monoclinic hafnium dioxide, rhenium on the hafnium site, net spin 3 μB at charge 0 and 2 μB at charge -1 / HSE06 / (0/-) level relative to the valence band maximum: 4.66 eV / (0/-) level's depth below the conduction band minimum: 1.06 eV